Experiment gives GeSb4Te7 (amorphous) an optical gap of 0.5 eV (film, optical transmission). When hexagonal GeSb4Te7 (P-3m1) (+0.75% uniaxial strain along [11-20]) is calculated with HSE, the calculated bandgap energy is 0.5 eV.

We ran HSE on Ba$_{4}$H$_{4}$At$_{3}$I (#107) and found that its calculated bandgap energy is 3.6 eV.

When Na$_{3}$Ir$_{3}$Se$_{5}$S (#8) is calculated with HSE, the calculated bandgap energy is 1.8 eV.

When AgIn2PSe2 (I-4m2) (-1% biaxial strain in the (001) plane) is calculated with GGA-PBEsol, the calculated bandgap energy is 0.0 eV.